Task: estimate the r2SCAN result for the CoAl2F9 (11-21) surface (P-3m1, No. 164) (remark: may be polar).
Answer: specific surface energy 0.8 J/m²

Task: estimate the r2SCAN result for the Ag2MnGeS4 (101) surface (I-4, No. 82) (remark: may be polar).
Answer: specific surface energy 0.5 J/m²

Q: What does r2SCAN give for the BaAg2In5 (103) surface (Immm, No. 71)?
A: The specific surface energy is 0.5 J/m².

Task: estimate the r2SCAN result for the NbNiAl (011) surface (Amm2, No. 38).
Answer: specific surface energy 2.4 J/m²